DFT results

With PBE0, we obtain for a neutral Se self-interstitial in Sb$_4$SeTe$_5$ (space group No. 1) (periodic cell with 30 atoms) a calculated widest gap in the density of states around E$_F$ of 0.982 eV and a calculated gap between the highest occupied and lowest unoccupied levels of 0.982 eV.